DFT results

BiBr₆HgRb (P312, #149) by r²SCAN => orientationally averaged electronic relative permittivity ε_r,∞ 3.537, mean long-wavelength refractive index 1.881, n_e − n_o -0.228
Cl₃GaRb (C2/m, #12) by r²SCAN+D3(BJ)-ATM => orientationally averaged electronic relative permittivity ε_r,∞ 2.523, mean long-wavelength refractive index 1.588
Ge₂Mg₃O₈Zn (Cm, #8) by PBEsol => orientationally averaged electronic relative permittivity ε_r,∞ 3.982, mean long-wavelength refractive index 1.996
BeSe₃Te₂Zn₄ (Imm2, #44) by r²SCAN+D4 => orientationally averaged electronic relative permittivity ε_r,∞ 6.859, mean long-wavelength refractive index 2.619
Rb2Mg3GeP4 (C222) by r²SCAN => orientationally averaged electronic relative permittivity ε_r,∞ 5.848, mean long-wavelength refractive index 2.418
As₂Ga₃LiTe₂ (P4̄m2, #115) by PBEsol (remark: doubtful) => orientationally averaged electronic relative permittivity ε_r,∞ 10.47, mean long-wavelength refractive index 3.235
OZn (R3m, #160) by PBEsol (remark: doubtful) => orientationally averaged electronic relative permittivity ε_r,∞ 5.390, mean long-wavelength refractive index 2.322; vs experiment: OZn (P63mc): electronic permittivity 3.7, refractive index 2.029 (at 589 nm)
BrCl₄IK₂S (I4, #79) by r²SCAN => orientationally averaged electronic relative permittivity ε_r,∞ 4.004, mean long-wavelength refractive index 2.001
Na2H4O2BrI (Pmm2) by r²SCAN => orientationally averaged electronic relative permittivity ε_r,∞ 2.593, mean long-wavelength refractive index 1.610
Cs₆OS₂ (P3̄m1, #164) by PBEsol => orientationally averaged electronic relative permittivity ε_r,∞ 4.399, mean long-wavelength refractive index 2.098, n_e − n_o 0.012
H₆KRhSr (F4̄3m, #216), ε_biax = +3% in the (110) plane by HLE16 => orientationally averaged electronic relative permittivity ε_r,∞ 3.136, mean long-wavelength refractive index 1.771
GaIrMgTi (F4̄3m, #216) by PBEsol (remark: doubtful) => orientationally averaged electronic relative permittivity ε_r,∞ 21.33, Tr(κ_L)/3 at 300 K 8.075 W/m·K, average κ_L at 300 K (isotopically pure) 8.166 W/m·K, mean long-wavelength refractive index 4.618
Cl₅FGaTl (P1, #1) by r²SCAN+D3(BJ)-ATM => orientationally averaged electronic relative permittivity ε_r,∞ 4.421, mean long-wavelength refractive index 2.103
LiCd2InTe3Se (Cm) by PBEsol (remark: doubtful) => orientationally averaged electronic relative permittivity ε_r,∞ 7.830, mean long-wavelength refractive index 2.798
B3 MgSe by LDA => orientationally averaged electronic relative permittivity ε_r,∞ 4.761, mean long-wavelength refractive index 2.182, n_e − n_o 0.000; vs experiment: MgSe (rock salt, Fm-3m): refractive index 2.44 (at 589 nm); MgSe (rock-salt, Fm-3m): electronic permittivity 5.95
RaS₂ (C2/c, #15) by r²SCAN => orientationally averaged electronic relative permittivity ε_r,∞ 4.362, mean long-wavelength refractive index 2.088